Calculated properties

crystal  method  remark  0 K thermochemical threshold energy [eV]
process HfF4(C2H4)(g) + e⁻ → HfF3(C2H4)(g) + F⁺(g) + 2e⁻  ωB97M-V//ωB97X-D3(BJ)  not checked against measurements  23.55